Crystal, System, Theory, Remark, net magnetic moment of the simulation cell (spin only) [μ_B], Largest atomic spin magnetic moment [μ_B]
4H-zinc sulphide, "Bi replacing S (site 2 of 2), 1 in 16", r2SCAN meta-GGA, "doubtful: the moment doesn't fit the electron count, so bands are partly filled on this k-mesh", 0.778, 0.195